the P-4m2 phase of Si₃Ge with beryllium substituted for 6.25% of its germanium atoms (7.5×10²⁰ dopants per cm³) (long-range-ordered alloy, regularly spaced neutral dopants, constrained to the pristine r2SCAN cell, no SO coupling) was studied in HSE06 on r2SCAN geometries (remark: not checked against measurements), where its M_rms·V_cell for dopant scattering of holes (q = 0.57 Å⁻¹, states 0.32 eV from Ev) equals 120 eV Å³.